## BiSbTe₃ in P2/m, substitutional zirconium impurity at the bismuth site, in the growth environment that most promotes this defect
r²SCAN+rVV10 with HSE06 band edges results
remark: further charges may be stable
defect formation energy at mid-gap: 0.54 eV

## ordered Cd₀.₅Zn₀.₅Se in R3m, substitutional cobalt impurity at the zinc site, in the growth environment that most promotes this defect
r²SCAN+rVV10 with HSE06 band edges results
formation energy at the VBM for charge state 0: 0.13 eV
formation energy at the VBM for charge state -1: 1.98 eV